Compound & Space group & Functional & Result & measured \\
\hline
Zr2O & P-31m, No. 162 & r2SCAN meta-GGA & total magnetic moment per atom 0.00 Bohr magnetons per atom & - \\
Fe3Al (triiron aluminide) & P6_3/mmc, No. 194 & r2SCAN meta-GGA & maximum local magnetic moment 2.60 μ_B; μ_0M_s 1.74 T; magnitude of the spin polarisation P at the Fermi energy 23 %; lowest energy among non-FM spin configurations, referenced to FM 55 meV per magnetic atom & Fe3Al (Fm-3m): saturation magnetisation = 1.4 T; Fe3Al (ordered bcc, Fm-3m): ordered moment = 2.14 μB (for Fe, Fe site with eight Fe neighbours) \\
Tl2CO3 (thallous carbonate) & C2/m, No. 12 & r2SCAN+rVV10 & density 7.60 g/cm³; formation energy ΔE_cp relative to the most competing phases -170 meV per atom; cohesive energy 4.74 eV per atom & density = 7.11 g/cm³ (monoclinic, 298 K) \\
ZnAg3Sc4 & P4/mmm, No. 123 & r2SCAN meta-GGA & enthalpy of formation -0.30 eV per atom & - \\